Computed values

In the lab, unstrained La2O3 (P-3m1) shows a density of 6.51 g/cm³ (approximate). In the lab, unstrained La2O3 (hexagonal, P-3m1) shows a = 3.937, c = 6.13 Å. DFT-r2SCAN gives hexagonal lanthanum oxide in P-3m1 (uniaxially strained by -1% along [1-100]) a cell parameter a of 3.908 Å, a lattice parameter c of 6.136 Å, a density of 6.614 g/cc, an average nearest-neighbour interatomic distance of 2.424 Å, a distance from oxygen to the closest atom in its first coordination shell of 2.360 Å and a distance from oxygen to the furthest atom in its first coordination sphere of 2.743 Å.
DFT-r2SCAN predicts that HfIrCu in Cmcm (ε_biax = +0.8% in the (010) plane) has a cell parameter a of 4.227 Å, a cell parameter along the b axis of 9.005 Å, a lattice parameter c of 5.099 Å, a density of 14.86 g/cc, an average nearest-neighbour interatomic distance of 2.628 Å and a distance from iridium to the closest atom in its first coordination shell of 2.626 Å.
As measured, unstrained AgAlSe2 (chalcopyrite, I-42d) has a density of 5.07 g/cm³ (X-ray). DFT-HSE06 predicts that AgAlSe2 (silver aluminum selenide) in P3m1 (uniaxially strained by +0.5% along [1-100]) has a cell parameter a of 3.733 Å, a lattice parameter c of 7.138 Å, a density of 5.665 g/cc, an average nearest-neighbour interatomic distance of 2.547 Å, a distance from selenium to the closest atom in its first coordination shell of 2.515 Å and a distance from selenium to the furthest atom in its first coordination sphere of 2.810 Å.
DFT-r2SCAN predicts that Sr2Bi2O2S3 in C2/m has a cell parameter a of 13.14 Å, a cell parameter along the b axis of 3.981 Å, a lattice parameter c of 9.512 Å, a density of 5.819 g/cc, an average nearest-neighbour interatomic distance of 2.403 Å and a cell angle beta (conventional cell) of 124.2 degrees.